Calculated properties

Within ωB97X-D3(BJ), gaseous Ir(NMe2)2⁻ (singlet, anion of: bis(dimethylamido)iridium) is found to have a Hirshfeld charge of the iridium atom of -0.31 e and a Hirshfeld group charge per coordinated dimethylamide of -0.35 e.

A Zn atom (neighbours O at 1.87, 1.95 and 2.19 Å; H at 1.69 Å; nearest metal Ga at 2.91 Å; 1.69 Å from the defect) at an O vacancy holding one H (charge -1; as H on metal; the missing O was bonded to 1 Ga and 3 Zn; nearest metals Zn at 2.0 Å, Ga at 2.2 Å, Zn at 2.5 Å, Zn at 2.5 Å and Zn at 2.7 Å) in amorphous InGaZnO4 of low density (5.53 g/cm³) was studied in LAK ΔSCF on r²SCAN geometries (remark: not checked against measurements; a learned potential made the glass; it may ionize in a larger cell; metals trap two of the electrons, and in HSE06 such forms are almost never as stable as charge +1; without the cell's charged background, about 0.2 eV higher per unit of positive charge), where its Zn 2p core-level binding energy shift relative to the Zn average in the defect-free film equals 0.44 eV.

the gas-phase dissociative ionization e⁻ + Me2SO → CH3SO + CH3⁺ + 2 e⁻ (parent molecule: dimethyl sulfoxide) was studied in B2GP-PLYP-D3(BJ)//ωB97X-D3(BJ) (remark: not checked against measurements), where its minimum energy thermochemically required for the reaction at 0 K equals 11.93 eV.

a free-standing (011) film of 8 cation layers cut from polar orthorhombic (Pca21) HfO2 (polar axis c, at +1.5% biaxial strain, with 1 × (OH⁻ added on the positive face and H⁺ added on the negative face) per 38 Å² cell) was studied in r²SCAN+rVV10 (remark: not checked against measurements), where its average bond distance in metal layer 7 counting from the positively polarised surface equals 2.147 Å and its average bond distance in metal layer 8 counting from the positively polarised surface equals 2.085 Å.

Within r²SCAN+rVV10, a shorted capacitor of tetragonal (P4mm) PbTiO3 (001) between Pt(001) electrodes (25 cation planes thick, ending in PbO, fcc Pt strained to fit the film, abrupt single-domain model) (remark: not checked against measurements) is found to have a min. principal electrode strain for lattice matching to the film (tensile > 0) of -1.4 % and a principal strain ε_max of the electrode constrained to the film lattice (negative if compressive) of -1.4 %.

Within scalar-relativistic ωB97M-V, the silicon–gallium neutral-atom pair in isolation (lowest electronic state found, relative to the separate atoms) (remark: not checked against measurements) is found to have a V(r = 0.5 Å) of 854.1 eV, a V(r = 0.6 Å) of 497.2 eV, a V(r = 0.7 Å) of 284.1 eV, a V(r = 0.8 Å) of 166.1 eV, a V(r = 0.9 Å) of 101.6 eV and a V(r = 1 Å) of 65.06 eV.

Li and P co-doped wurtzite GaN (8.33% and 8.33% of cation sites, respectively) (stress-free, one quasi-random Ga40Li4P4N48 cell) was studied in r²SCAN+rVV10 (remark: this method missed its lab check), where its ion-clamped dielectric constant perpendicular to c equals 5.38 and its ε∞ (E ∥ c) equals 5.59.

Within RPBE ΔSCF on r²SCAN+rVV10 geometries, a Si atom (bonded to 2 H and 2 N, and to Si of the surface) of intact adsorbed SiH2(NEt2)2 on bare, unpassivated (001) surface of the C54 polymorph of TiSi2 (coverage 0.64 per nm²) (remark: its lab check passed, but had no case like this; the thin slab distorts; the surface is metastable, as it has a lower form; partly dissociated, with a bond stretched by over 18%) is found to have a Si 2p3/2 binding energy (referenced to the Fermi level, calibrated to one measured line) of 100.09 eV and a Si 2p3/2 binding energy shift relative to the substrate peak of 1.02 eV.

Within GGA-PBEsol, the band of the bend of SiH bonded to three Si (6 modes per cell) at the reacting site before the step Cl* + H* → HCl(g) (at two bonded surface atoms (Si-Cl and Si-H)) on otherwise H-covered Si(110) (1.3 nm² cell) is found to have an intensity-weighted mean harmonic frequency of 589 cm-1.

Within DD-PBE0 on r²SCAN geometries, interstitial Mo in amorphous Ga2O3 (charge +4, Fermi level at mid-gap, mean over cells' lowest sites) (remark: not checked against measurements; a learned potential made the glass) is found to have a solution energy referenced to the isolated Mo atom of -8.50 eV.

A surface O atom (bonded to 2 Zr, and to Si of the adsorbate; 0.2 Å above the adsorbate-free surface's top heavy atom) beside reacted SiMe3(NHSiMe3) (split into C3H9Si (on O) and C3H10NSi (on Zr)) on clean (-111) face of ZrO2 in the monoclinic phase (coverage 0.75 per nm²) was studied in PBEsol ΔSCF on r²SCAN+rVV10 geometries (remark: its lab check passed, but had no case like this; other products may be lower), where its O 1s BE (vs. E_vac of the adsorbate-free surface, one-point calibration to experiment) equals 535.92 eV and its O 1s binding energy shift relative to the substrate peak equals 0.58 eV.

gaseous RuH2(CO) (name: carbonyldihydridoruthenium) was studied in ωB97M-V//ωB97X-D3(BJ) (remark: not checked against measurements; a ground state's spin is unsure), where its adiabatic ionization energy (rearranged cation) equals 7.95 eV.